Simulation summary

## low-density amorphous InGaZnO₄ (4.75 g/cm³), O atom (neighbours Zn at 2.04 Å (which has 4 O), In at 2.11 Å (5 O), In at 2.15 Å (6 O), In at 2.20 Å (5 O)), defect-free, quenched sample 5
HSE06 ΔSCF on r²SCAN geometries results
remark: not checked against measurements; a learned potential made the glass
O 1s XPS binding energy shift vs. the mean over O atoms in the defect-free film: -0.27 eV